## amorphous InGaZnO4 (cooled at 270 K/ps), In atom (bonded to 5 O at 2.10 to 2.20 Å), defect-free, quenched sample 1
DFT-r2SCAN results
remark: such values missed their lab check, which had only other elements; a learned potential made the glass
quadrupole coupling C_Q of ¹¹⁵In: 235 MHz
field-gradient asymmetry η: 0.29

## In2O3 (amorphous), In atom (bonded to 5 O at 2.06 to 2.18 Å), no defects, quench #1
r2SCAN with semicore states results
remark: such values missed their lab check, which had only other elements; a learned potential made the glass
quadrupole coupling C_Q of ¹¹⁵In: 212 MHz